formula & symmetry & method & result \\
\hline
rhombohedral SrHfAs$_{2}$ & R$\bar{3}$m, no. 166 & DFT (r2SCAN) & bulk modulus 74 GPa \\
BaYO(BO3) & Pmma & DFT (r2SCAN) & volume 14.6 Å³/atom \\
orthorhombic HfNiAs$_{2}$ & Pnnm, no. 58 & r2SCAN+rVV10 & magnetic moment 0.00 μB/atom \\
tetragonal Rb$_{2}$CuVO$_{4}$ & P$\bar{4}$, no. 81 & DFT (r2SCAN) & magnetic moment 0.00 μB/atom \\